Computed values

Compound & Space group & Case & Theory & Remark & Result & measured \\
\hline
Cu3WMg2 & P4/mmm, No. 123 & - & GGA-PBEsol & - & average DOS within approximately ±0.2 eV of the Fermi level 0.412 states/eV per atom; free-carrier plasma energy averaged over all directions 6.211 eV; Drude ħω_p (ab-plane component) 6.706 eV; free-carrier plasma energy in the c direction 5.078 eV; directionally averaged resistivity–mean free path product 9.478 10⁻¹⁶ Ω m²; basal-plane ρλ 8.737 10⁻¹⁶ Ω m² & - \\
AlInTe3 & P2_1/m, No. 11 & shear strain of +2.4% between the [010] and [001] directions & HSE06+D3 & - & avg. NN distance r_NN 2.687 Å; minimum distance from Al to its nearest neighbors 2.542 Å; largest Al–ligand distance in the first coordination shell 2.677 Å & - \\
Li2BeCl4 & I-42m, No. 121 & - & HSEsol & without LO-TO splitting & ω_max(Γ) 566 1/cm & - \\
Bi2TiZr3Sb2 & P3m1, No. 156 & - & r²SCAN & - & formation energy from the elements -0.56 eV/atom & - \\
AlMg2Ca3 & P4/mmm, No. 123 & - & r²SCAN & - & average DOS within approximately ±0.2 eV of the Fermi level 0.635 states/eV per atom; free-carrier plasma energy averaged over all directions 4.801 eV; Drude ħω_p (ab-plane component) 4.869 eV; free-carrier plasma energy in the c direction 4.662 eV; directionally averaged resistivity–mean free path product 14.47 10⁻¹⁶ Ω m²; basal-plane ρλ 14.04 10⁻¹⁶ Ω m² & - \\
CuRuHfSi2 & I-4m2, No. 119 & ε_biax = +2.25% in the (001) plane & GGA-PBEsol & - & min. optical phonon freq. at Γ (imag. as negative) 109.7 1/cm & - \\
Al5PAsSb3 & Imm2 & - & PET-OMAD-S (machine-learned potential) & - & polycrystalline shear modulus in the Voigt-Reuss-Hill approximation 30.66 GPa; Hill-averaged Young's modulus 78.43 GPa; Poisson's ratio (Voigt–Reuss–Hill average) 0.279; calculated Vickers hardness (empirical relation) 4.630 GPa; v_L (polycrystal) 5.071 km/s; aggregate shear-wave velocity V_S 2.808 km/s & - \\
SrBiAsO6 & P312 & -2.4% biaxial strain in the (0001) plane & GGA-PBEsol & - & V/N 13.8 Å3/atom & - \\
WSrO4 & P2/c, No. 13 & - & GGA-PBEsol & doubtful & direction-averaged lattice contribution to the thermal conductivity at 300 K 1.692 W m-1 K-1; mean κ_lat of the monoisotopic crystal at T = 300 K 1.695 W m-1 K-1 & WSrO4 (I41/a): thermal conductivity = 3 W/(m K) (single crystal, 298 K) \\
Al3PdZr2 & R-3m, No. 166 & +3% [1-100] uniaxial strain, lateral dimensions fixed & HSE & - & calculated bandgap 0.00 eV & - \\
NaTi2BiO6 & R3 & - & r²SCAN & - & formation energy from the elements -2.64 eV/atom & - \\
CrAuO2 & R-3m, No. 166 & - & HSE & not the ground state & calculated bandgap 2.17 eV & - \\
Ag2CdSiSSe3 & Cm & +2% biaxial strain in the (001) plane & HSE12 & - & V/N 25.3 Å3/atom & - \\
InB4N4P & R3m & - & r²SCAN & - & average DOS within approximately ±0.2 eV of the Fermi level 0.116 states/eV per atom & - \\
KH2SI & Pmma, No. 51 & - & mBEEF & - & formation energy from the elements -0.80 eV/atom & - \\
PbSi3 & Fmm2, No. 42 & - & GGA-PBEsol & - & calculated bandgap 0.00 eV & - \\
PbMg3Se4 & I-42m, No. 121 & - & r²SCAN & doubtful: two programs disagree under PBEsol & directional harmonic mean hole mass ⟨1/m_h*⟩⁻¹ 0.952 m_0 & - \\
BaSrGaGe & Amm2 & - & GGA-PBEsol & - & formation energy from the elements -0.54 eV/atom & - \\
Zn2HgSeTe2 & Imm2, No. 44 & +1% [010] uniaxial strain, lateral dimensions fixed & HISS & without LO-TO splitting & ω_max(Γ) 199 1/cm & - \\
SnCd2SiSb4 & I-4, No. 82 & - & GGA-PBEsol & without LO-TO splitting & ω_max(Γ) 320 1/cm & - \\
Ir2RuW & Ama2, No. 40 & - & r²SCAN & - & formation energy from the elements -0.34 eV/atom & - \\
Ca6AlGa3As8 & P1 & - & r²SCAN & - & formation energy from the elements -1.06 eV/atom & - \\
Na2PtSe2 & Cmc21 & +2.4% uniaxial strain along [010] & r²SCAN & - & V/N 22.8 Å3/atom & - \\
ZnTi4 & I4/mmm, No. 139 & - & GGA-PBEsol & - & min. optical phonon freq. at Γ (imag. as negative) 111.7 1/cm; phonon-limited basal-plane resistivity at 300 K 48.62 μΩ cm; phonon resistivity ρ_ph parallel to c at T = 300 K 92.32 μΩ cm; λ_e-ph 0.830; mean free path of electrons at 300 K 2.137 nm & - \\
GaP & P4_2/mnm, No. 136 & - & DFT-LDA & - & calculated bandgap 1.00 eV & GaP (zincblende, F-43m): band gap = 2.27 eV (300 K, indirect) \\
Mg4SrK & F-43m, No. 216 & - & r²SCAN & - & polycrystalline shear modulus in the Voigt-Reuss-Hill approximation 13.41 GPa; Hill-averaged Young's modulus 33.59 GPa; C11 37.52 GPa; C12 15.14 GPa; C44 15.13 GPa; Poisson's ratio (Voigt–Reuss–Hill average) 0.252 & - \\
AuCs2Cl & Fm-3m, No. 225 & - & HSEsol & without LO-TO splitting & ω_max(Γ) 84 1/cm & - \\
ZnHgS2 & P3m1 & - & PBEsol+U+D4 & - & V/N 21.8 Å3/atom & - \\
TlPtTa & F-43m, No. 216 & - & GGA-PBEsol & doubtful & total (electronic + ionic) dielectric constant 28.5 & - \\
Rh2Mo & Cmcm, No. 63 & - & r²SCAN & - & resistivity ρ at 300 K 23.2 μΩ cm & - \\
WPt3Zn2 & P4/mmm & - & PET-OMat-S (machine-learned potential) & - & formation energy from the elements -0.45 eV/atom & - \\
AlMg3B8 & P6/mmm, No. 191 & - & HSE & - & calculated bandgap 0.00 eV & - \\